Computed values

compound, space group, system, method, result
orthorhombic GaAl2Sb3, No. 44, +2.25% uniaxial deformation along [010], DFT (PBEsol), longest Al–neighbour distance in the first coordination sphere 2.690 angstrom; average Poisson strain -0.583 %
monoclinic Sc2AlN3, No. 15, (100)-plane biaxial strain: +1.5%, DFT (PBEsol), longest Al–neighbour distance in the first coordination sphere 2.234 angstrom; strain perpendicular to the (100) plane -0.659 %
θ-Al2O3, No. 12, +4.5% uniaxial deformation along [010], DFT (PBE), longest Al–neighbour distance in the first coordination sphere 2.084 angstrom; average Poisson strain -1.001 %
orthorhombic InAl4As4Sb, No. 44, +2.4% uniaxial deformation along [100], DFT-LDA, longest Al–neighbour distance in the first coordination sphere 2.625 angstrom; average Poisson strain -0.653 %
monoclinic ordered AlSe0.625S0.375, No. 6, (001)-plane biaxial strain: +0.8%, PBE+D3(BJ), longest Al–neighbour distance in the first coordination sphere 2.567 angstrom; strain perpendicular to the (001) plane -0.415 %
monoclinic Co2Ag2In3Al3, No. 6, (001)-plane biaxial strain: -1.5%, DFT (PBEsol), longest Al–neighbour distance in the first coordination sphere 3.089 angstrom; strain perpendicular to the (001) plane 2.002 %
orthorhombic YAl3N4, No. 65, (001)-plane biaxial strain: -1.5%, DFT (PBE), longest Al–neighbour distance in the first coordination sphere 2.171 angstrom; strain perpendicular to the (001) plane 0.763 %
monoclinic In2GaAl2Sb5, No. 8, (001)-plane biaxial strain: -3%, r2SCAN meta-GGA, longest Al–neighbour distance in the first coordination sphere 2.666 angstrom; strain perpendicular to the (001) plane 2.465 %
monoclinic ordered AlP0.875As0.125, No. 8, (010)-plane biaxial strain: +1%, DFT (PBEsol), longest Al–neighbour distance in the first coordination sphere 2.635 angstrom; strain perpendicular to the (010) plane -0.586 %
Nb2CuAl, Pmmm, -0.5% biaxial strain in the (001) plane, r2SCAN meta-GGA, longest Al–neighbour distance in the first coordination sphere 2.825 angstrom; strain perpendicular to the (001) plane 0.440 %
Ti3Al5, Pmmm, +1% biaxial strain in the (010) plane, DFT (PBEsol), longest Al–neighbour distance in the first coordination sphere 2.930 angstrom; strain perpendicular to the (010) plane -0.772 %
orthorhombic Ga2AlN3, No. 44, +1% uniaxial deformation along [010], r2SCAN meta-GGA, longest Al–neighbour distance in the first coordination sphere 1.895 angstrom; average Poisson strain -0.247 %
eta2-AlCu, -, (001)-plane biaxial strain: +2%, r2SCAN meta-GGA, longest Al–neighbour distance in the first coordination sphere 3.082 angstrom; strain perpendicular to the (001) plane -1.262 %
Ba3AlAs3, Cmce, +3% biaxial strain in the (001) plane, DFT (PBEsol), longest Al–neighbour distance in the first coordination sphere 2.537 angstrom; strain perpendicular to the (001) plane -1.533 %
orthorhombic Sc2YAl3O9, No. 65, pressurized to 2 GPa, DFT (PBE), longest Al–neighbour distance in the first coordination sphere 1.860 angstrom; (V − V0)/V0 -1.090 %
monoclinic In2GaAlAs4, No. 6, (100)-plane biaxial strain: -1.5%, DFT (PBE), longest Al–neighbour distance in the first coordination sphere 2.512 angstrom; strain perpendicular to the (100) plane 0.718 %
orthorhombic ordered AlP0.25As0.75, No. 25, -, r2SCAN meta-GGA, longest Al–neighbour distance in the first coordination sphere 2.463 angstrom
Cs2AlGaS4, C2, -1.2% biaxial strain in the (001) plane, r2SCAN meta-GGA, longest Al–neighbour distance in the first coordination sphere 2.258 angstrom; strain perpendicular to the (001) plane 0.458 %
monoclinic ordered Sc0.8Al0.2N, No. 12, (010)-plane biaxial strain: -1.5%, DFT (PBE), longest Al–neighbour distance in the first coordination sphere 2.147 angstrom; strain perpendicular to the (010) plane 0.726 %
orthorhombic AlB3N4, No. 44, pressurized to 2 GPa, PBE+D3(BJ), longest Al–neighbour distance in the first coordination sphere 1.695 angstrom; (V − V0)/V0 -4.986 %
CuAl2O2S2, Imma, +1.5% uniaxial strain along [010], DFT (PBEsol), longest Al–neighbour distance in the first coordination sphere 1.955 angstrom; average Poisson strain -0.251 %
orthorhombic In2Ga2AlSb5, No. 44, (001)-plane biaxial strain: -1.5%, DFT (PBE), longest Al–neighbour distance in the first coordination sphere 2.695 angstrom; strain perpendicular to the (001) plane 1.402 %
SnAl2, Immm, +0.8% biaxial strain in the (010) plane, DFT (PBE), longest Al–neighbour distance in the first coordination sphere 3.244 angstrom; strain perpendicular to the (010) plane -0.726 %
orthorhombic Ni2AlAs, No. 26, (010)-plane biaxial strain: -2%, DFT (PBE), longest Al–neighbour distance in the first coordination sphere 2.534 angstrom; strain perpendicular to the (010) plane 2.753 %